First-principles data

At the PET-OMAD-S (machine-learned potential) level, Hg8SeTe7 in Pmm2, #25 ((001) biaxial strain, ε∥ = +2.4%, ε⊥ = 0) shows an energy difference ΔE with respect to the unstrained lattice of 9.808 meV/atom and a half-trace of the in-plane stress tensor (compression negative) of 1.854 GPa.

At the DFT (PBEsol) level, In5GaP4Sb2 in Pmm2, #25 (+1.6% isotropic strain within the (010) plane) shows an energy difference ΔE with respect to the unstrained lattice of 4.339 meV/atom and a half-trace of the in-plane stress tensor (compression negative) of 1.663 GPa.

According to DFT (r2SCAN), rhombohedral BiAlO3 (-1% isotropic strain within the (10-10) plane) has an energy difference ΔE with respect to the unstrained lattice of 2.061 meV/atom and a half-trace of the in-plane stress tensor (compression negative) of -2.695 GPa.

According to PET-OMat-S (machine-learned potential), iron(III) antimonate (FeSbO4) in I4_1md, #109 (+1.2% isotropic strain within the (001) plane) has an energy difference ΔE with respect to the unstrained lattice of 2.789 meV/atom and a half-trace of the in-plane stress tensor (compression negative) of 3.175 GPa.